DFT results

HSE06 run on Ni3 Si4(11-20) slab (R-3m), 9.0 Å film (remark: doubtful: it includes the strain energy of another functional's geometry) finished: surface formation energy = 1.71 J m-2
HSE12 run on Ag3Cu2 (P4/nmm), (101) surface, 5.6 Å film (remark: doubtful: it includes the strain energy of another functional's geometry) finished: surface formation energy = 0.99 J m-2
r2SCAN run on Br2 Cl4 Rb2 Zr1(010) slab (C2/m), 14.5 Å film finished: surface formation energy = 0.09 J m-2
PBEsol run on B2 N1 P1(100) slab (P-4m2), 10.1 Å film finished: surface formation energy = 1.35 J m-2
PET-MAD-S 1.6 (machine-learned potential) run on ordered Ba0.5Sr0.5Ge(010) slab (Pmc21), 12.5 Å film finished: surface formation energy = 0.72 J m-2
r2SCAN+SOC run on Cu5 Pt4(001) slab (I4/mmm), 7.6 Å film (remark: doubtful: it includes the strain energy of another functional's geometry) finished: surface formation energy = 1.98 J m-2
WC run on body-centered cubic tantalum(001) slab, 11.5 Å film (remark: doubtful: it includes the strain energy of another functional's geometry) finished: surface formation energy = 2.77 J m-2 [expt.: Ta (bcc, Im-3m): mean surface energy 2.9 J/m² (value for 0 K)]
PET-OMat-S (machine-learned potential) run on SmScSi (I4/mmm), (100) surface, 4.2 Å film finished: surface formation energy = 0.94 J m-2
OFR2 run on In3 Ni7(100) slab (C2/m), 6.5 Å film (remark: doubtful: it includes the strain energy of another functional's geometry) finished: surface formation energy = 1.51 J m-2
PET-OMat-S (machine-learned potential) run on Nb1 Pd6 Pt2(001) slab (C2/m), 11.8 Å film finished: surface formation energy = 1.45 J m-2
PBEsol run on ordered Mg0.5Hg0.5S(010) slab (Cm), 10.3 Å film finished: surface formation energy = 0.43 J m-2
PBEsol run on Nb3 Ti1(110) slab (Fm-3m), 9.2 Å film finished: surface formation energy = 2.18 J m-2
r2SCAN+rVV10 run on F2 O1 Pb2(100) slab (P42/nmc), 8.2 Å film finished: surface formation energy = 0.49 J m-2
PBEsol run on Mn4 Nb5 W1(110) slab (P4/mmm), 4.3 Å film finished: surface formation energy = 2.72 J m-2
PBEsol run on Co1 Ir3(100) slab (I4/mmm), 3.7 Å film finished: surface formation energy = 3.21 J m-2
r2SCAN+SOC run on Au6 Mg1 Zn5(001) slab (Immm), 6.6 Å film (remark: doubtful: it includes the strain energy of another functional's geometry) finished: surface formation energy = 0.96 J m-2